First-principles data

compound & symmetry & system & method & remark & result \\
\hline
orthorhombic Si$_{2}$GeO$_{6}$ & C222, orthorhombic & +1.6% biaxial strain parallel to (001) & LDA & - & theoretical band gap 4.4 eV \\
CsCuI3 & P63/mmc & - & MACE-MPA-0 (machine-learned potential) & - & lowest optical phonon at the zone centre (negative if imaginary) -32.93 cm⁻¹ \\
antiferrodistortive SrTiO$_{3}$ & - & - & revPBE & - & energy relative to the P63/mmc structure -35.99 meV/atom \\
hexagonal ScCo$_{3}$P$_{2}$ & P6/mmm, hexagonal & - & r²SCAN & doubtful: it includes the strain energy of another functional's geometry & formation energy -0.7 eV per atom \\